Calculations on WOCl3 adsorbed on Si-terminated tetragonal WSi2(112) precovered with 12.1 O per nm² (1.24 nm² cell) with rev-vdW-DF2 (remark: the surface itself rearranges; the layer rearranges into a higher form than its reference, and a lower one may exist; an adsorbed state may be short-lived; may include a further rebuilding of the surface) yield a W-O bond length within the adsorbate of 2.04 Å.